{"formula": "amorphous SiO2 with 1.4 free OH per nm²", "case": "etch step (*O)3Si(OH) + HCl(g) → (*O)3SiCl + H2O(g) (HCl replacing OH), at the Si that starts bonded to O at 1.62, O at 1.64, O at 1.64 and O at 1.66 Å, whose 1.62 Å bond breaks, 1.45 nm² cell", "xc": "r2SCAN+rVV10", "remark": "one patch of a glass that a learned potential made; one site of one small amorphous model; the surface is metastable, as it has a lower form", "ΔZPE_ads (before reaction) [eV]": 0.06}
{"formula": "4H-SiC(000-1) with all other sites capped by H", "case": "reaction Al(CH3)3(g) → Al(CH3)2* + CH3* (dissociative adsorption) at two neighbouring top atoms (bare C and bare C), surface supercell of 0.98 nm²", "xc": "r2SCAN+rVV10", "ΔE_ZPE of adsorption, prior to reaction [eV]": 0.00, "change in the product's energy relative to the separated reactants on including ZPE [eV]": 0.17}
{"formula": "hydroxylated monoclinic HfO2(-111) with 2.3 terminal and 2.3 bridging OH/nm²", "case": "reaction O-H* + SiMe3Cl → O-SiMe3* + HCl (first ligand exchange), surface supercell of 1.31 nm²", "xc": "r2SCAN+rVV10", "ΔE_ZPE of adsorption, prior to reaction [eV]": 0.00, "difference in zero-point energy between the separated products and the separated reactants (products minus reactants) [eV]": -0.13}
{"formula": "Si(100)-(2×1):H, one H per surface dimer atom", "case": "reaction Si-H* + RuCp2 → Si-Ru(C5H5)* + CpH (ligand exchange on a hydrogen-ended surface), surface supercell of 1.18 nm²", "xc": "r2SCAN+rVV10", "ΔE_ZPE of adsorption, prior to reaction [eV]": 0.01, "difference in zero-point energy between the separated products and the separated reactants (products minus reactants) [eV]": 0.01}
{"formula": "clean NiAl(110) slab", "case": "etch step SF6(g) → 2 F (each on 1 Al) + SF4 (on 1 Ni), where the SF4 is held only through its F, with no bond from its S to the surface (SF6 breaking its S-F bond), cell area 0.92 nm²", "xc": "r2SCAN+rVV10", "zero-point vibrational energy correction to the adsorption energy before reaction [eV]": 0.01, "zero-point correction to ΔEr, infinitely separated reactants to product [eV]": -0.14}
{"formula": "Si(110) with H termination away from the reaction site", "case": "reaction GeCl2(g) → GeCl2* (addition to dangling bonds; the Ge atom bridges the two sites) at two bonded surface atoms (bare Ge and bare Ge), surface supercell of 1.25 nm²", "xc": "r2SCAN+rVV10", "remark": "one of the step's bonds has already formed", "ΔE_ZPE of adsorption, prior to reaction [eV]": 0.02}
{"formula": "bare Ru(10-10)", "case": "etch step CCl4(g) → CCl (on 3 Ru) + 3 Cl (each on 2 Ru) (CCl4 breaking its C-Cl bond), 0.92 nm² cell", "xc": "r2SCAN+rVV10", "remark": "r2SCAN+rVV10's magnetism here may be an artefact", "zero-point vibrational energy correction to the adsorption energy before reaction [eV]": -0.02}
{"formula": "pristine monoclinic ZrO2(-111)", "case": "etch step SF6(g) → F (on 1 Zr) + F (on 2 Zr) + SF4 (on 1 Zr), where the SF4 is held only through its F, with no bond from its S to the surface (SF6 breaking its S-F bond), cell area 1.33 nm²", "xc": "r2SCAN+rVV10", "zero-point vibrational energy correction to the adsorption energy before reaction [eV]": 0.01}
{"formula": "bare β-Si3N4(0001) slab", "case": "etch step HCl(g) → Cl (on 1 Si) + H (on 1 N) (HCl splitting its H-Cl bond, starting over Si and N), in-plane cell area of 1.50 nm²", "xc": "r2SCAN+rVV10", "remark": "the surface is metastable, as it has a lower form", "ΔZPE_ads (before reaction) [eV]": 0.08, "zero-point term in the energy of reaction, referenced to the separated reactants [eV]": 0.17}
{"formula": "bare Nb(110)", "case": "etch step HF(g) → F (on 3 Nb) + H (on 3 Nb) (HF breaking its H-F bond), 1.23 nm² cell", "xc": "r2SCAN+rVV10", "zero-point vibrational energy correction to the adsorption energy before reaction [eV]": 0, "zero-point correction to ΔEr, infinitely separated reactants to product [eV]": -0.03}
{"formula": "bare rutile SnO2(110)", "case": "reaction MoO2Cl2 → MoO2Cl* + Cl* (dissociative adsorption), surface supercell of 1.29 nm²", "xc": "r2SCAN+rVV10", "remark": "sensitive to the slab's thickness", "ΔE_ZPE of adsorption, prior to reaction [eV]": 0.04, "change in the product's energy relative to the separated reactants on including ZPE [eV]": 0.03}
{"formula": "(110) ZnF2", "case": "ligand transfer F* + Al(CH3)3 → CH3* + AlF(CH3)2, which hands CH3 to a top Zn atom (originally bonded to 5 F), cell area 1.65 nm²", "xc": "r2SCAN+rVV10", "zero-point vibrational energy correction to the adsorption energy before reaction [eV]": 0.02, "reaction ZPE change, ΔZPE_rxn (separated products minus separated reactants) [eV]": 0.00}
{"formula": "pristine mixed-dimer-terminated InP(001)-2×4", "case": "reaction Zn(C2H5)2(g) → ZnC2H5* + C2H5* (dissociative adsorption; ZnC2H5 goes to the P atom and C2H5 to the In atom) at the two atoms of one dimer (bare In and bare P), surface supercell of 2.77 nm²", "xc": "r2SCAN+rVV10", "ΔE_ZPE of adsorption, prior to reaction [eV]": -0.02, "change in the product's energy relative to the separated reactants on including ZPE [eV]": 0.01}
{"formula": "Cl-terminated Ge(100)-(2×1), one Cl per dimer atom", "case": "etch step H(g) → H (on its neighbour Ge), with the surface's Ge-Ge parted (the first reaction of H• near the Ge-Ge back bond of (*Ge)2(*GeCl)GeCl), cell area 1.28 nm²", "xc": "r2SCAN+rVV10", "zero-point vibrational energy correction to the adsorption energy before reaction [eV]": 0.03, "zero-point correction to ΔEr, infinitely separated reactants to product [eV]": 0.18}
{"formula": "hydroxylated α-Al2O3(0001), with 15.3 bridging OH per nm²", "case": "reaction O-AlCl2* + H2O → O-AlCl(OH)* + HCl (co-reactant's ligand exchange; following O-H* + AlCl3 → O-AlCl2* + HCl; the grafted Al is bonded to one O and two OH of the surface), 1.37 nm² cell", "xc": "r2SCAN+rVV10", "ΔE_ZPE of adsorption, prior to reaction [eV]": 0.13, "difference in zero-point energy between the separated products and the separated reactants (products minus reactants) [eV]": -0.04}
{"formula": "NH2- and H-covered AlN(10-10), each outermost Al bearing one NH2 and each outermost N one H", "case": "reaction N-H* + AlMe3 → N-AlMe2* + CH4 (first ligand exchange), surface supercell of 0.93 nm²", "xc": "r2SCAN+rVV10", "ΔE_ZPE of adsorption, prior to reaction [eV]": 0.06}